Simulation summary

Compound & Space group & Case & Theory & Remark & Result \\
\hline
monoclinic HfO2 & P21/c & Y on Hf's site, charge 0, spin 1/2, about C1 symmetry, nucleus: Hf with 7 O at 2.04 to 2.22 Å, 2.14 Å from the atom with the most spin, mean of 2 alike & r2SCAN on HSE06 geometries & a lower, rearranged state exists & net unpaired spin inside the atomic Voronoi polyhedron -0.014 electrons \\
diamond cubic elemental silicon & No. 227 & single vacancy, charge -1, spin 1/2, about C2v symmetry, nucleus: Si with 3 Si at 2.35 to 2.40 Å, with the most spin, mean of 2 alike & DFT-HSE06 & not the lowest state that a search found; the ground state is unsure & net unpaired spin inside the atomic Voronoi polyhedron 0.260 electrons; atomic s spin population ρ$_s$ (PAW sphere) 0.041 electrons; site-projected net spin of p character (PAW sphere) 0.080 electrons \\
4H-carborundum & - & Fe at an interstitial site, 4H polytype, charge 0, spin 1, about C3v symmetry, nucleus: Si with 4 C at 1.87 to 1.94 Å and 1 Fe at 2.33 Å, 2.33 Å from the atom with the most spin, mean of 3 alike & DD-PBE0 on HSE06 geometries & - & net unpaired spin inside the atomic Voronoi polyhedron -0.001 electrons \\
zinc-blende gallium monoarsenide & - & As self-interstitial, charge 0, spin 1/2, about Cs symmetry, nucleus: As with 4 Ga at 2.43 to 2.48 Å, 4.63 Å from the atom with the most spin, mean of 2 alike & r2SCAN on HSE06 geometries & - & net unpaired spin inside the atomic Voronoi polyhedron 0.036 electrons \\
sinoite (disilicon dinitride oxide) & - & C on the N site, charge 0, spin 1/2, about C1 symmetry, nucleus: Si with 1 O at 1.63 Å, 2 N at 1.72 to 1.73 Å and 1 C at 1.80 Å, 1.8 Å from the atom with the most spin, mean of 2 alike & DFT-HSE06 & - & net unpaired spin inside the atomic Voronoi polyhedron 0.016 electrons; atomic s spin population ρ$_s$ (PAW sphere) -0.004 electrons; site-projected net spin of p character (PAW sphere) -0.005 electrons; integrated d spin density inside the atomic PAW sphere 0.009 electrons \\
ordered Hf$_{0.5}$Zr$_{0.5}$O$_2$ & No. 7 & pair made of an O self-interstitial and an O self-interstitial, polar orthorhombic phase, Hf and Zr in alternate (001) planes, charge +1, spin 1/2, about C1 symmetry, nucleus: Hf with 8 O at 2.05 to 2.36 Å, 2.19 Å from the atom with the most spin & r2SCAN on HSE06 geometries & this charge is never the stable one & net unpaired spin inside the atomic Voronoi polyhedron -0.008 electrons \\
hexagonal lanthanum sesquioxide & - & Al on the La site, charge +1, spin 1/2, about Cs symmetry, nucleus: La with 7 O at 2.32 to 2.67 Å, 2.67 Å from the atom with the most spin & r2SCAN on HSE06 geometries & - & net unpaired spin inside the atomic Voronoi polyhedron 0.012 electrons \\
tetragonal rutile tin(IV) oxide & - & Mg on the Sn site, charge 0, spin 1, about C2v symmetry, nucleus: Sn with 6 O at 1.99 to 2.18 Å, 2.18 Å from the atom with the most spin, mean of 2 alike & DD-PBE0 on HSE06 geometries & - & net unpaired spin inside the atomic Voronoi polyhedron -0.006 electrons \\